Calculated properties

Formula & Symmetry & System & Method & Result \\
\hline
2H-niobium diselenide & - & +1.5% shear strain between [1-100] and [0001] & r2SCAN+D3(BJ) & nearest-neighbor distance averaged over all atoms 2.597 Å; shortest Se nearest-neighbour distance 2.596 Å; longest Se–neighbour distance in the first coordination sphere 2.600 Å \\
LaPdCu$_2$ & R3m, No. 160 & - & r2SCAN & formation enthalpy -0.38 eV per atom \\
TiMoRu3Ni3 & P4mm & - & mBEEF & mean density of states in a window of roughly ±0.2 eV centred on E$_F$ 0.675 states/eV per atom \\
Cd$_3$ZnSe$_3$Te & Cm, No. 8 & -1.5% uniaxial strain along [100] & PBEsol & elastic strain energy 0.948 meV per atom; uniaxial normal stress (compression negative) -0.717 GPa \\